DFT results

crystal; space group; case; method; remark; result; expt.
rhombohedral Ag2TaSbO6; R-3; +1.8% shear strain between [1-100] and [0001]; GGA-PBE; -; CBM effective mass 0.29 mₑ; -
orthorhombic Ca3CdF8; Cmmm; -3% uniaxial strain along [001], other dimensions held; GGA-PBE; -; "energy relative to the unstrained structure 6.218 meV atom⁻¹; uniaxial stress σ (positive in tension) -4.177 GPa"; -
monoclinic Hf3GeSi2N8; Pm; -; PET-MAD-S 1.6 (machine-learned potential); -; lowest Γ-point phonon frequency excluding acoustic modes (imaginary reported as negative) -127.6 cm⁻¹; -
1T-TaS2; P-3m1; -; optB88-vdW; -; lowest Γ-point phonon frequency excluding acoustic modes (imaginary reported as negative) 204.3 cm⁻¹; -
Nb2O5; P2/m; -; SevenNet-l3i5+D3(BJ) (machine-learned potential); -; formation energy per atom -2.48 eV per atom; formation enthalpy = -454 kcal/mol (high-temperature form, 298 K)
monoclinic Mg2TiSiO6; Cm; -; MACE-MPA-0+D3(BJ) (machine-learned potential); -; volume 9.9 Å3/atom; -
monoclinic Hf2Zr3Se10; C2/m; -; SevenNet-l3i5 (machine-learned potential); doubtful: it relaxed to a cell whose proportions differ from the given one's by over 8%; formation energy per atom -1.09 eV per atom; -
tetragonal SmPtGa3; I-4m2; -; GGA-PBE; -; "density of states within about 0.2 eV of the Fermi energy 1.869 states/eV per atom; spin polarization around the Fermi energy 74.98 %; maximum atom-resolved spin moment 5.416 μ_B"; -
monoclinic Ge3Si3N8; Pm; +2% biaxial strain in the (010) plane, other dimensions held; HSE06@PBE; -; calculated minimum direct energy gap 4.348 eV; -
monoclinic Mg2Cd2P2BrCl; C2; +1% uniaxial strain along [010]; GGA-PBE; -; first-shell Cl bond distance (max.) 2.440 Å; -
hexagonal HgZnS2; P63mc; +1.6% uniaxial strain along [11-20]; GGA-PBEsol; -; "energy relative to the unstrained structure 1.020 meV atom⁻¹; uniaxial stress σ (positive in tension) 0.922 GPa"; -
InGaO3; Cm; -; GGA-PBEsol; -; CBM effective mass 0.19 mₑ; -